Computed values

SiH2I2 + HI → SiHI3 + H2 (gas-phase protonolysis) / r2SCAN-D4//ωB97X-D3(BJ) / heat of reaction ΔH at 298 K -66.7 kJ mol⁻¹